DFT results

| crystal | case | method | remark | result |
|---|---|---|---|---|
| H_i defect in amorphous In-Ga-Zn oxide, cation ratio In:Ga:Zn = 2:1:2 | averaged across samples | r2SCAN + transition-state theory | a learned potential made the glass; the activation energy is too high, to judge by measurements | log10(D [cm²/s]) (q = +1, T = 100 °C) -18.0; log10(D [cm²/s]) (q = +1, T = 200 °C) -14.5; log10(D [cm²/s]) (q = +1, T = 300 °C) -12.3; log10(D [cm²/s]) (q = +1, T = 400 °C) -10.7 |
| the gas-phase reaction PF3 → PF2 + F | - | a collision-limit estimate on PBE0-D3(BJ) | not checked against measurements | maximum possible log10 k∞ at 200 °C, k∞ in s⁻¹ -40.5; maximum possible log10 k∞ at 300 °C, k∞ in s⁻¹ -30.3; maximum possible log10 k∞ at 400 °C, k∞ in s⁻¹ -23.2 |